Calculated properties

InZnVF6 (P312) (no spin) was studied in TM (remark: doubtful: the gap is so narrow that the bands may be crossed or inverted), where its theoretical VBM–CBM gap equals 0.03 eV.

tetragonal TiSiP (P4/nmm) was studied in DFT (r2SCAN), where its theoretical VBM–CBM gap equals 0.00 eV.

Within hybrid DFT (HSE06), Ni5LiP (P4/mmm) (+4.5% uniaxial strain along [110]) is found to have a theoretical VBM–CBM gap of 0.00 eV.

tetragonal CSe2 (P42/mnm) (at a pressure of 4 GPa) was studied in optB88-vdW, where its theoretical VBM–CBM gap equals 1.09 eV.